formula, space group, case, measured, functional, remark, result
Rh2Ti2SbAs, Pm, "C-for-As substitution, Wyckoff position 1a (0.25, 0, 0.24)", -, DD-RSH-CAM, -, charge-state transition level (-/0) referenced to the VBM 0.17 eV
ordered GaSb0.5As0.5, I-42d, H interstitial, -, HSE06 hybrid DFT, -, charge-state transition level (-/+) referenced to the VBM 0.64 eV; charge-state transition level (-/+) under the CBM 0.43 eV
DyTlSe2, R-3m, Dy self-interstitial, -, HSE06 hybrid DFT, 4f levels left out, charge-state transition level (+/3+) referenced to the VBM 0.55 eV; charge-state transition level (+/3+) under the CBM 1.15 eV; charge-state transition level (0/+) referenced to the VBM 1.15 eV; charge-state transition level (0/+) under the CBM 0.55 eV
Zr3Ca2O8, C2/m, "Nb-for-Zr substitution, 4h position, fractional coordinates 0, 0.26, 0.5", -, r2SCAN with HSE06 band edges, -, charge-state transition level (0/+) referenced to the VBM 4.39 eV; charge-state transition level (0/+) under the CBM 1.01 eV; charge-state transition level (-/0) referenced to the VBM 4.84 eV; charge-state transition level (-/0) under the CBM 0.56 eV; charge-state transition level (2-/-) referenced to the VBM 5.34 eV; charge-state transition level (2-/-) under the CBM 0.05 eV
half-Heusler SnAuSc, F-43m, Au-on-Sc antisite, -, HSE06 hybrid DFT, -, charge-state transition level (-/0) referenced to the VBM 0.03 eV; charge-state transition level (-/0) under the CBM 0.28 eV; charge-state transition level (2-/-) referenced to the VBM 0.11 eV; charge-state transition level (2-/-) under the CBM 0.20 eV
tetragonal zircon VBiO4, I4_1/amd, vanadium self-interstitial, -, DD-RSH-CAM, further charges may be stable, charge-state transition level (4+/5+) referenced to the VBM 0.84 eV; charge-state transition level (+/3+) under the CBM 1.89 eV
TlKO2, R-3m, Ba-for-K substitution, -, r2SCAN with HSE06 band edges, further charges may be stable, charge-state transition level (0/+) referenced to the VBM 2.05 eV
Cu2GeS3, Imm2, Ge self-interstitial, -, HSE06 hybrid DFT, further charges may be stable, charge-state transition level (0/2+) referenced to the VBM 0.09 eV; charge-state transition level (0/2+) under the CBM 0.56 eV
enargite-type Cu3PSe4, -, "Cr-for-Cu substitution, Wyckoff position 2a (0, 0.15, 0)", -, HSE06 hybrid DFT, -, charge-state transition level (0/+) referenced to the VBM 0.20 eV; charge-state transition level (0/+) under the CBM 0.86 eV
Sn3TiO8, Immm, "N-for-O substitution, 4h position, fractional coordinates 0, 0.2, 0.5", -, r2SCAN with HSE06 band edges, -, charge-state transition level (2+/3+) referenced to the VBM 0.62 eV
BaSiO3, P2_12_12_1, Fe-for-Si substitution, -, r2SCAN with HSE06 band edges, -, charge-state transition level (+/2+) referenced to the VBM 0.61 eV
Rb2Bi2Se3O9F2, Cm, O self-interstitial, -, r2SCAN with HSE06 band edges, further charges may be stable, charge-state transition level (2-/0) referenced to the VBM 1.47 eV; charge-state transition level (2-/0) under the CBM 3.06 eV
CuYTe2, P3m1, Ni-for-Cu substitution, -, HSE06 hybrid DFT, -, charge-state transition level (-/0) referenced to the VBM 0.76 eV; charge-state transition level (-/0) under the CBM 0.37 eV
GeNb2Te4, P2_1/c, "Sb-for-Te substitution, site multiplicity 4, Wyckoff letter e, coordinates 0.06 0.01 0.38", -, HSE06 hybrid DFT, -, charge-state transition level (-/0) referenced to the VBM 0.03 eV; charge-state transition level (-/0) under the CBM 0.21 eV
KLi4NbO5, P-1, W on Nb's site, -, r2SCAN with HSE06 band edges, -, charge-state transition level (0/+) referenced to the VBM 4.17 eV; charge-state transition level (0/+) under the CBM 1.42 eV; charge-state transition level (-/0) referenced to the VBM 5.06 eV; charge-state transition level (-/0) under the CBM 0.53 eV
Y5ScN6, C2/m, interstitial N, -, r2SCAN with HSE06 band edges, further charges may be stable, charge-state transition level (2+/3+) referenced to the VBM 0.19 eV; charge-state transition level (+/2+) referenced to the VBM 0.22 eV
rhombohedral Bi2Se3, R-3m, Sn-for-Bi substitution, -, HSE06 hybrid DFT, further charges may be stable, charge-state transition level (-/+) referenced to the VBM 0.61 eV; charge-state transition level (-/+) under the CBM 0.25 eV
hexagonal BaAl2O4, P63, "O vacancy, site 6c at 0.18 0.68 0.74", -, r2SCAN with HSE06 band edges, further charges may be stable, charge-state transition level (+/2+) referenced to the VBM 3.08 eV; charge-state transition level (+/2+) under the CBM 2.73 eV; charge-state transition level (0/+) referenced to the VBM 3.38 eV; charge-state transition level (0/+) under the CBM 2.42 eV
GaAg2BO4, I-4, B self-interstitial, -, HSE06 hybrid DFT, -, charge-state transition level (2+/3+) referenced to the VBM 1.35 eV; charge-state transition level (2+/3+) under the CBM 0.72 eV
PbUO4, Pbcm, Pb vacancy, -, HSE06 hybrid DFT, further charges may be stable, charge-state transition level (0/2+) referenced to the VBM 0.14 eV; charge-state transition level (0/2+) under the CBM 3.00 eV; charge-state transition level (2-/0) referenced to the VBM 0.49 eV; charge-state transition level (2-/0) under the CBM 2.65 eV
CoAsS, Pmn2_1, Br-for-S substitution, -, HSE06 hybrid DFT, further charges may be stable, charge-state transition level (0/+) referenced to the VBM 0.50 eV; charge-state transition level (0/+) under the CBM 0.32 eV
BaSnP2O8, C2/m, "O vacancy defect, 4i position, fractional coordinates 0.31, 0, 0.88", -, DD-RSH-CAM, further charges may be stable, charge-state transition level (0/2+) referenced to the VBM 4.64 eV; charge-state transition level (0/2+) under the CBM 3.87 eV
chalcopyrite CuInSe2, I-42d, Cu on In's site, -, HSE06 hybrid DFT, -, charge-state transition level (2-/-) referenced to the VBM 0.67 eV; charge-state transition level (2-/-) under the CBM 0.18 eV
Mg2NF, I4_1/amd, N self-interstitial, -, r2SCAN with HSE06 band edges, -, charge-state transition level (+/2+) referenced to the VBM 0.40 eV
KCu2NbSe4, Ama2, Cu on Nb's site, -, DD-RSH-CAM, -, charge-state transition level (3-/2-) referenced to the VBM 2.01 eV; charge-state transition level (3-/2-) under the CBM 0.72 eV
bulk Janus 3R-MoSeS, -, F-for-Se substitution, -, HSE06 hybrid DFT, -, charge-state transition level (0/+) referenced to the VBM 0.56 eV; charge-state transition level (0/+) under the CBM 0.81 eV; charge-state transition level (-/0) referenced to the VBM 1.24 eV; charge-state transition level (-/0) under the CBM 0.13 eV
open-framework Si (Si24), Cmcm, "Sb on a lattice site, 8f lattice site located at 0, 0.24, 0.05", "Si (Fd-3m): defect level above the valence band 1.07 eV (for Sb, donor), defect level below the conduction band 39 meV (for Sb, donor ground state)", r2SCAN with HSE06 band edges, further charges may be stable, charge-state transition level (0/+) referenced to the VBM 1.00 eV; charge-state transition level (0/+) under the CBM 0.03 eV
R-Nb2O5, C2/m, Ti on Nb's site, -, r2SCAN with HSE06 band edges, further charges may be stable, charge-state transition level (+/2+) referenced to the VBM 1.04 eV; charge-state transition level (+/2+) under the CBM 2.69 eV; charge-state transition level (-/+) referenced to the VBM 1.12 eV; charge-state transition level (-/+) under the CBM 2.60 eV
AgBaAs, P6_3/mmc, H interstitial, -, DD-RSH-CAM, further charges may be stable, charge-state transition level (-/+) referenced to the VBM 0.03 eV; charge-state transition level (-/+) under the CBM 0.67 eV
cubic ZrBaO3, Pm-3m, Zr self-interstitial, -, r2SCAN with HSE06 band edges, -, charge-state transition level (2+/3+) referenced to the VBM 3.96 eV; charge-state transition level (2+/3+) under the CBM 0.73 eV; charge-state transition level (0/2+) referenced to the VBM 4.00 eV; charge-state transition level (0/2+) under the CBM 0.69 eV
VAlO4, C2/m, Al vacancy defect, -, HSE06 hybrid DFT, further charges may be stable, charge-state transition level (3-/+) referenced to the VBM 1.69 eV; charge-state transition level (3-/+) under the CBM 2.18 eV
BiBa2SbO6, C2/m, W-for-Sb substitution, -, r2SCAN with HSE06 band edges, further charges may be stable, charge-state transition level (0/+) referenced to the VBM 2.22 eV; charge-state transition level (0/+) under the CBM 0.59 eV